InGa2AlSb4 (Cm) | LDA | cell volume per atom: 29.1 Å3/atom